When Fe2Te3O12 (P21/c) is calculated with HISS (remark: not the ground state), the highest spin moment of any atom is 4.284 μB.
We ran r2SCAN+rVV10 on C6H14Cl4CoSb2 (P21/c) and found that its highest spin moment of any atom is 2.540 μB.
When Cu2NiO2 (C2/c) (spins 90° spiral) is calculated with HSE06 hybrid DFT, the highest spin moment of any atom is 1.647 μB.
When Ba3Fe3Si2TaO14 (P321) (spins up-up-down) is calculated with HSE06 hybrid DFT, the highest spin moment of any atom is 4.145 μB and the total energy with respect to the ferromagnetically initialised state is -18.14 meV per Fe atom.
We ran LDA+U on CuS2O7 (P-1) (at 9 GPa) and found that its highest spin moment of any atom is 0.721 μB.
We ran DFT (PBEsol) on NiB2O4 (C2/c) (spins up-down-up-down) and found that its highest spin moment of any atom is 1.582 μB and its energy measured from the state obtained with initially parallel spins is -0.492 meV per Ni atom.
When Cr2BiTe6 (P-31m) is calculated with HSEsol, the highest spin moment of any atom is 3.145 μB.
When NiAsO2 (P1) (spins ferromagnetic) is calculated with HSE06 hybrid DFT, the highest spin moment of any atom is 1.711 μB.
We ran DFT (PBEsol) on Zr4V5 (I4/mmm) (spins ferromagnetic) (remark: doubtful) and found that its highest spin moment of any atom is 0.374 μB.
We ran HSE06 hybrid DFT on CoB2O4 (C2/c) (spins up-up-down-down) and found that its highest spin moment of any atom is 2.716 μB.
We ran LAK on Ba3Mn2O7 (Imm2) and found that its highest spin moment of any atom is 2.860 μB.
When Na2FeSnS4 (Fmm2) (on the lattice of Ag2FeSnS4) is calculated with DFT-LDA, the highest spin moment of any atom is 2.920 μB.
When Ce2GeCl2 (P-3m1) is calculated with HSE06+D3(BJ), the highest spin moment of any atom is 0.979 μB.
When Pr2Zr2O5S2 (I4/mmm) (at 7.5 GPa) is calculated with PBEsol+SOC, the highest spin moment of any atom is 1.837 μB and the maximum absolute m_orb over all atomic sites is 1.907 μB.
We ran LDA+U on CaFeTeO6 (P312) (spins 120° spiral) and found that its highest spin moment of any atom is 3.248 μB.
We ran r2SCAN meta-GGA on BaCuSnF6 (C2) and found that its highest spin moment of any atom is 0.761 μB and its median of the energy distribution of optical transitions is 9.099 eV.